Computed values

crystal & case & theory & remark & isotropic part of the ⁹³Nb hyperfine tensor [MHz] \\
\hline
m-hafnium(IV) oxide & nearest-neighbor Nb(Hf)–F(O) pair, charge +1, spin 1/2, on the O site with 3 Hf at a mean 2.08 Å, about C1 symmetry, nucleus: Nb with 6 O at 1.99 to 2.21 Å and 1 F at 2.22 Å, part of the defect and with the most spin & PBEsol on HSE06 geometries & transition-metal guests' couplings missed their lab check; much of the isotropic part may be the PAW potential's error; the PAW potential put a test molecule's isotropic part far off; the orbital term is left out, and may be large & -162 \\